* Hf₄Si₂CO (space group No. 164): optB86b-vdW formation energy -1.1 eV per atom
* ordered Cd₀.₅Zn₀.₅Se₀.₇₅Te₀.₂₅ (space group No. 156): PET-MAD-S 1.6 (machine-learned potential) (remark: without LO-TO splitting) highest zone-center phonon frequency 220 cm⁻¹
* AgPt₅ (space group No. 123): PBEsol calculated band gap 0.0 eV
* Cu₉FeTi₂ (space group No. 123): r2SCAN density of states within about 0.4 eV of the Fermi level 0.876 states/eV per atom, spin polarisation near the Fermi level -0.11 %, largest spin moment on one atom 3.110 μB
* In₄B₂N₄AsP (space group No. 8): r2SCAN volume 15 Å³ per atom
* MgZrZn (space group P4/nmm): PET-MAD-S 1.6 (machine-learned potential) (remark: doubtful: it relaxed to a cell whose proportions differ from the given one's by over 8%) elastic constant C44 57.70 GPa, Poisson's ratio (Hill average) 0.284, longitudinal speed of sound in a polycrystal 4.589 km/s, transverse speed of sound in a polycrystal 2.520 km/s, elastic Debye temperature 309.9 K
* Al₂CoIr₂FeZr₂ (space group No. 115), +1% uniaxial strain along [001]: PBEsol density of states within about 0.2 eV of the Fermi level 0.322 states/eV per atom, spin polarisation near the Fermi level -6.34 %, largest spin moment on one atom 0.949 μB, energy relative to the unstrained cell 0.645 meV/atom, uniaxial stress, positive in tension 1.546 GPa
* BiScNa₂Se₂S₂ (space group No. 10): vdW-DF-cx (remark: doubtful) mean electron effective mass 0.75 electron masses
* In3GaAs2Sb2 (space group Amm2), +2% biaxial strain in the (010) plane: r2SCAN energy relative to the unstrained cell 7.236 meV/atom, mean in-plane stress, positive in tension 1.899 GPa
* Ag₈Ni (space group No. 139), +6.75% shear strain between [001] and [100]: SG4 density of states within about 0.2 eV of the Fermi level 0.351 states/eV per atom
* SiI3At (space group Pmn21): HSE06+D3 volume 49 Å³ per atom
* TiMoRu2 (space group P4/mmm), +0.8% biaxial strain in the (100) plane: TPSS mean Fermi velocity 4.316 10⁵ m/s
* Rh₂USi₂ (space group No. 69): HSE06 calculated band gap 0.0 eV
* SiS₂ (space group No. 182): r2SCAN+rVV10 mean electron effective mass 0.47 electron masses
* C₁₈H₈O₄ (space group No. 14): HSE06+D3 mean distance from the O site to its 2 nearest neighbours 1.368 Å
* Be2Zn5S4Se3 (space group R3m): PBEsol hole mass (harmonic mean over directions) 0.399 m_e